Computed values

## NiAgPd$_2$In$_2$ (P3m1), at the lattice parameters of NiAgCu$_2$In$_2$
DFT (PBEsol) results
bulk modulus B: 191 GPa

## W$_3$ZrS$_6$Te$_2$ (Imm2), -2% [001] uniaxial strain
rVV10 results
average volume per atom: 21 Å³/atom

## Nb3Ir (Pm-3n), +1% uniaxial strain along [111], other dimensions held
DFT (r2SCAN) results
mean density of states in a window of roughly ±0.2 eV centred on E$_F$: 0.599 states/eV per atom
E(ε) − E(0): 1.495 meV/atom
uniaxial stress σ (positive in tension): 3.389 GPa

## FeCo$_4$Pt (P6/mmm), +4.5% shear deformation between [0001] and [11$\bar{2}$0]
DFT (PBEsol) results
mean density of states in a window of roughly ±0.2 eV centred on E$_F$: 0.800 states/eV per atom
spin polarisation in the vicinity of the Fermi level: -64.86 %
largest local spin magnetic moment μ$_{spin}$: 2.677 Bohr magnetons
E(ε) − E(0): 3.883 meV/atom
shear stress τ: 2.421 GPa

## Co$_4$PtSi$_5$ (P4/m)
DFT (PBEsol) results
average volume per atom: 11 Å³/atom

## AsP3 (R3m), -2.25% biaxial strain in the (0001) plane
r2SCAN+D3(BJ) results
remark: doubtful
E(ε) − E(0): -8.289 meV/atom

## Mg3Cd2ZnS6 (P3m1)
DFT (PBEsol) results
bulk modulus B: 61 GPa

## LiBiO$_2$ (P2$_1$/m)
PBEsol+U+D3 results
hole conductivity effective mass (directional harmonic mean): 2.376 m_e

## Pd5Si2 (C2/c)
DFT (PBEsol) results
formation enthalpy: -0.6 eV/atom

## Sn$_2$Ge$_3$Te$_5$ (R$\bar{3}$m)
DFT (PBEsol) results
formation enthalpy: -0.2 eV/atom

## Ge$_3$Cl$_2$Br$_4$ (P$\bar{3}$m1), biaxially strained by +1.2% in the (0001) plane
r2SCAN+rVV10 results
average volume per atom: 28 Å³/atom

## β-Y2Si2O7 (C2/m)
DFT (r2SCAN) results
formation enthalpy: -3.5 eV/atom